[r2SCAN+rVV10] TlAgZrSe3 (#11): average Bader volume of Tl = 29.4 Å^3, average Bader volume of Ag = 18.8 Å^3, average Bader volume of Zr = 13.5 Å^3, average Bader volume of Se = 29.9 Å^3